{"formula": "(001) Mo2V surface", "sg": "C2/m, no. 12", "case": "4.4-Å-thick slab", "xc": "r2SCAN", "γ_surf [J/m^2]": 3.0}
{"formula": "Ir2MoMg", "sg": "P4/mmm, no. 123", "case": "substitutional Pd on the Ir site, substituted fraction x = 1/16", "xc": "r2SCAN", "DOS within ~0.4 eV of E_F [states/eV per atom]": 0.516}
{"formula": "MnCr2Ti", "sg": "F-43m, no. 216", "case": "substitutional Sn on the Cr site (next to 4 Cr and 4 Ti), substituted fraction x = 1/16", "xc": "r2SCAN-L", "DOS within ~0.4 eV of E_F [states/eV per atom]": 0.800}
{"formula": "hexagonal delafossite CuScO2", "case": "substitutional Nb on the Sc site, substituted fraction x = 1/8", "xc": "PBEsol", "substitutional energy [eV]": 4.4}
{"formula": "Fe3VTa2", "sg": "R-3m, no. 166", "case": "neutral Ta on the vanadium site, relative to the pure elements, supercell of 24 atoms", "xc": "r2SCAN", "remark": "doubtful", "defect formation energy [eV]": 0.7}
{"formula": "(10-10) Zn2Ag3La surface", "sg": "P63/mmc, no. 194", "case": "11.8-Å-thick slab", "xc": "r2SCAN+SOC", "DOS within ~0.2 eV of E_F [states/eV per atom]": 0.465}
{"formula": "Sr5RhAg2", "sg": "P-1", "case": "Ru substituting for Rh, 1 in 4", "xc": "r2SCAN", "a-axis length [Å]": 7.458, "cell parameter along the b axis [Å]": 8.437, "c-axis lattice parameter [Å]": 9.836, "average distance from the impurity site to the 6 nearest atoms [Å]": 2.956, "relative change in volume per atom [%]": -0.442}
{"formula": "neptunium", "sg": "P4/nmm, no. 129", "case": "substitutional Y atom (site 2 of 2), substituted fraction x = 1/32", "xc": "PBEsol", "DOS within ~0.4 eV of E_F [states/eV per atom]": 2.517}
{"formula": "(110) Rh5HfY4 surface", "sg": "P4/mmm, no. 123", "case": "4.7-Å-thick slab", "xc": "HSE06", "computed energy band gap [eV]": 0.0}
{"formula": "Ga4Al2Co5", "sg": "Imm2, no. 44", "xc": "r2SCAN", "atomic volume [Å^3/atom]": 12}
{"formula": "Sn3S4Se2", "sg": "C2/m, no. 12", "xc": "r2SCAN+D3(BJ)", "remark": "doubtful", "m_e* [m0]": 0.39}
{"formula": "Na2PbCdCl6", "sg": "R3", "case": "neutral Pb-on-Na antisite (site 2 of 2), 30-atom cell, from the pure elements", "xc": "r2SCAN", "defect formation energy [eV]": 3.7}
{"formula": "Sr3ZnPtO6", "sg": "R-3c", "case": "Sb substituting for Pt, 1 in 4", "xc": "LDA", "remark": "doubtful", "total magnetization of the cell [μ_B]": 0.000, "maximum spin magnetic moment on a single atom [μ_B]": 0.000}
{"formula": "thortveitite (Sc2Si2O7)", "sg": "C2/m", "case": "Li substituting for Sc, 1 in 8", "xc": "PBEsol", "total magnetization of the cell [μ_B]": 2, "maximum spin magnetic moment on a single atom [μ_B]": 0.313}
{"formula": "(010) ZnCdMg2O4 surface", "sg": "Cm, no. 8", "case": "6.7-Å-thick slab", "xc": "PBEsol", "electron affinity χ [eV]": 4.0}
{"formula": "NiCoY2O6", "sg": "R-3, no. 148", "xc": "PBEsol", "remark": "doubtful: the moment doesn't fit the electron count, so bands are partly filled on this k-mesh", "DOS within ~0.4 eV of E_F [states/eV per atom]": 0.569, "spin polarization ratio near the Fermi energy [%]": -13.61, "maximum spin magnetic moment on a single atom [μ_B]": 0.595}